With r2SCAN meta-GGA, we obtain for rhombohedral Ba$_3$Cr$_2$Se$_6$ (R-3c, rhombohedral) a phonon MFP at 50% of cumulative κ$_L$ at 300 K from the Boltzmann transport equation with r2SCAN of 19.8 nm and a Γ$_{4ph}$/Γ$_{total}$ of heat-carrying phonons at 300 K (r2SCAN, BTE) of 5.0 %.
With r2SCAN meta-GGA, we obtain for PrCrB4 (Pbam) a phonon MFP at 50% of cumulative κ$_L$ at 300 K from the Boltzmann transport equation with r2SCAN of 220.7 nm, a Γ$_{4ph}$/Γ$_{total}$ of heat-carrying phonons at 300 K (r2SCAN, BTE) of 1.5 % and a r2SCAN isotope effect P = (κ$_{pure}$ − κ$_{nat}$)/κ$_{nat}$ on the lattice thermal conductivity at 300 K of 2.6 %.
With r2SCAN meta-GGA, we obtain for monoclinic SrZn$_2$(AsO$_4$)$_2$ (P2$_1$/c, monoclinic) a phonon MFP at 50% of cumulative κ$_L$ at 300 K from the Boltzmann transport equation with r2SCAN of 18.8 nm and a Γ$_{4ph}$/Γ$_{total}$ of heat-carrying phonons at 300 K (r2SCAN, BTE) of 25.9 %.
Calculations on rhombohedral Gd$_3$InO$_6$ (R-3, rhombohedral) with r2SCAN meta-GGA yield a phonon MFP at 50% of cumulative κ$_L$ at 300 K from the Boltzmann transport equation with r2SCAN of 116.4 nm and a Γ$_{4ph}$/Γ$_{total}$ of heat-carrying phonons at 300 K (r2SCAN, BTE) of 2.8 %.
With r2SCAN meta-GGA, we obtain for rhombohedral Gd$_6$WO$_{12}$ (R-3, rhombohedral) a phonon MFP at 50% of cumulative κ$_L$ at 300 K from the Boltzmann transport equation with r2SCAN of 45.7 nm and a Γ$_{4ph}$/Γ$_{total}$ of heat-carrying phonons at 300 K (r2SCAN, BTE) of 8.0 %.
With r2SCAN meta-GGA, we obtain for monoclinic K$_2$Cd$_3$GeP$_4$ (Cm, monoclinic) a phonon MFP at 50% of cumulative κ$_L$ at 300 K from the Boltzmann transport equation with r2SCAN of 9.3 nm and a Γ$_{4ph}$/Γ$_{total}$ of heat-carrying phonons at 300 K (r2SCAN, BTE) of 15.2 %.
With r2SCAN meta-GGA, we obtain for monoclinic Ra$_3$Ga$_3$N$_5$ (C2/c, monoclinic) a phonon MFP at 50% of cumulative κ$_L$ at 300 K from the Boltzmann transport equation with r2SCAN of 8.6 nm and a Γ$_{4ph}$/Γ$_{total}$ of heat-carrying phonons at 300 K (r2SCAN, BTE) of 7.9 %.
With r²SCAN+rVV10, we obtain for orthorhombic CrSeBr (Pmmn, orthorhombic) a phonon MFP at 50% of cumulative κ$_L$ at 300 K from the Boltzmann transport equation with r2SCAN of 26.8 nm and a Γ$_{4ph}$/Γ$_{total}$ of heat-carrying phonons at 300 K (r2SCAN, BTE) of 10.0 %.
With r2SCAN meta-GGA, we obtain for orthorhombic CuCrHfSe$_4$ (Imma, orthorhombic) a phonon MFP at 50% of cumulative κ$_L$ at 300 K from the Boltzmann transport equation with r2SCAN of 115.8 nm and a Γ$_{4ph}$/Γ$_{total}$ of heat-carrying phonons at 300 K (r2SCAN, BTE) of 9.9 %.
Calculations on Zr3PtC (Cmcm) with r2SCAN meta-GGA yield a phonon MFP at 50% of cumulative κ$_L$ at 300 K from the Boltzmann transport equation with r2SCAN of 49.4 nm, a Γ$_{4ph}$/Γ$_{total}$ of heat-carrying phonons at 300 K (r2SCAN, BTE) of 3.9 % and a r2SCAN isotope effect P = (κ$_{pure}$ − κ$_{nat}$)/κ$_{nat}$ on the lattice thermal conductivity at 300 K of 3.63 %.
With r2SCAN meta-GGA, we obtain for orthorhombic ordered InSb$_{0.75}$P$_{0.25}$ (Pmm2, orthorhombic) a phonon MFP at 50% of cumulative κ$_L$ at 300 K from the Boltzmann transport equation with r2SCAN of 290.2 nm and a Γ$_{4ph}$/Γ$_{total}$ of heat-carrying phonons at 300 K (r2SCAN, BTE) of 17.2 %.
With r2SCAN meta-GGA, we obtain for Ru2Sn3 (Pbcn) a phonon MFP at 50% of cumulative κ$_L$ at 300 K from the Boltzmann transport equation with r2SCAN of 13.7 nm and a Γ$_{4ph}$/Γ$_{total}$ of heat-carrying phonons at 300 K (r2SCAN, BTE) of 9.6 %.
With r²SCAN+rVV10, we obtain for orthorhombic LiSr$_2$AlGe$_2$ (Ibam, orthorhombic) a phonon MFP at 50% of cumulative κ$_L$ at 300 K from the Boltzmann transport equation with r2SCAN of 24.6 nm and a Γ$_{4ph}$/Γ$_{total}$ of heat-carrying phonons at 300 K (r2SCAN, BTE) of 10.0 %.
With r²SCAN+rVV10, we obtain for orthorhombic CrSeCl (Pmmn, orthorhombic) a phonon MFP at 50% of cumulative κ$_L$ at 300 K from the Boltzmann transport equation with r2SCAN of 39.4 nm and a Γ$_{4ph}$/Γ$_{total}$ of heat-carrying phonons at 300 K (r2SCAN, BTE) of 8.8 %.
With r²SCAN+rVV10, we obtain for hexagonal SrIn$_2$As$_2$ (P6$_3$/mmc, hexagonal) a phonon MFP at 50% of cumulative κ$_L$ at 300 K from the Boltzmann transport equation with r2SCAN of 37.1 nm, a Γ$_{4ph}$/Γ$_{total}$ of heat-carrying phonons at 300 K (r2SCAN, BTE) of 7.0 % and a gain in phonon thermal conductivity at 300 K on removing isotope scattering (r2SCAN with a dispersion correction) of 0.21 %.
Calculations on tetragonal LaMnSbO (P4/nmm, tetragonal) with r2SCAN meta-GGA yield a phonon MFP at 50% of cumulative κ$_L$ at 300 K from the Boltzmann transport equation with r2SCAN of 33.4 nm and a Γ$_{4ph}$/Γ$_{total}$ of heat-carrying phonons at 300 K (r2SCAN, BTE) of 7.3 %.